Simulation summary

1. Cs₅CuAs₂ (R3̄m, rhombohedral): GAM (remark: doubtful: the gap is so narrow that the bands may be crossed or inverted) theoretical minimum direct band gap 0.473 eV
2. SiPdGe (Pnma): PET-OMat-S (machine-learned potential) (remark: without LO-TO splitting) highest optical phonon frequency at Γ 344 1/cm
3. KHTeO₃ (P1̄, triclinic): TM hole effective mass (harmonic mean over directions) 2.998 m₀
4. Pb2CdSnSe2S2 (Pm), +0.8% biaxial strain in the (100) plane: SOGGA11 mean atomic volume 25.1 Å³/atom
5. BeZn₂SeTe₂ (P3m1, trigonal): LMBJ CBM effective mass 0.22 m₀
6. AlCu₅ (P2/m, monoclinic): DFT (LDA) average DOS within approximately ±0.2 eV of the Fermi level 0.286 states/eV per atom
7. In₂AlBN₄ (R3m, rhombohedral): AM05 theoretical VBM–CBM gap 0.76 eV
8. WIr₂Co (Amm2, orthorhombic): BEEF-vdW theoretical VBM–CBM gap 0.00 eV
9. URe₂ (Cmcm, orthorhombic): TASK average DOS within approximately ±0.4 eV of the Fermi level 1.366 states/eV per atom
10. wurtzite-derived Mg₂PN₃, -2.4% (100) biaxial strain: DFT (r2SCAN) hole effective mass (harmonic mean over directions) 1.135 m₀, strain energy 12.04 meV atom⁻¹, direction-averaged in-plane stress σip (positive for tension) -7.238 GPa
11. TiCo₃Al₂ (P4/mmm, tetragonal): BLYP average DOS within approximately ±0.2 eV of the Fermi level 0.584 states/eV per atom, spin polarization near EF 17.16 %, largest local spin magnetic moment μ_spin 0.369 μ_B
12. MnS₆F₂ (C2/m, monoclinic), -3.6% (010) biaxial strain: r2SCAN+SOC largest local spin magnetic moment μ_spin 4.528 μ_B, magnitude of the largest atomic orbital magnetic moment 0.000 μ_B
13. cubic perovskite BaVO₃: mBEEF theoretical VBM–CBM gap 0.00 eV
14. Au₂CoSn (F4̄3m, cubic): DFT (r2SCAN) average DOS within approximately ±0.2 eV of the Fermi level 0.292 states/eV per atom, Fermi velocity averaged over the Fermi surface 8.291 10⁵ m/s, spin polarization near EF -21.61 %, largest local spin magnetic moment μ_spin 1.941 μ_B
15. Mn₂Ge (P6₃/mmc, hexagonal), +0.75% (0001) biaxial strain: PBEsol+DMFT highest long-lived on-site d-electron moment in the paramagnetic (PM) phase 2.715 μ_B, instantaneous d-shell moment (maximum over sites) 3.075 μ_B
16. Ti2WCo6Ni3 (R3m): hybrid DFT (HSE06) formation energy per atom 0.14 eV/atom
17. Ca₂Hg₃Cu₂ (C2/m, monoclinic): r2SCAN-L average DOS within approximately ±0.2 eV of the Fermi level 0.455 states/eV per atom
18. BiMoN₂ (R3̄m, rhombohedral): hybrid DFT (HSE06) average DOS within approximately ±0.2 eV of the Fermi level 0.524 states/eV per atom, Fermi velocity averaged over the Fermi surface 5.414 10⁵ m/s
19. Ca₅Cd₂ (C2/c, monoclinic): MACE-MPA-0 (machine-learned potential) (remark: doubtful: it relaxed to a cell whose proportions differ from the given one's by over 8%) formation energy per atom -0.20 eV/atom
20. MgRhNiIn (F4̄3m, cubic): PET-OMat-S (machine-learned potential) bulk modulus B 122 GPa
21. Bi₂YS₄Cl (C2/m, monoclinic), pressurized to 1.5 GPa: SCAN0 theoretical VBM–CBM gap 3.32 eV
22. Pd₂AuTe₆ (P3̄1c, trigonal): hybrid DFT (HSE06) (remark: doubtful: it includes the strain energy of another functional's geometry) formation energy per atom -0.26 eV/atom
23. Pb₃F₄Br₂ (P3̄m1, trigonal): DFT (LDA) (remark: without LO-TO splitting) highest optical phonon frequency at Γ 323 1/cm
24. Sc₄Ag₂NiAl (R3̄m, rhombohedral): DFT (r2SCAN) formation energy per atom -0.37 eV/atom